Crystal; System; Method; Final length of the Si-O bond formed in the reaction [Å]
hydroxylated α-cristobalite SiO2(101) (single silanols, 4.9 OH/nm²); reaction O-H* + SiMe2Cl2 → O-SiMe2Cl* + HCl (first ligand exchange), 1.63 nm² cell; r2SCAN+rVV10; 1.64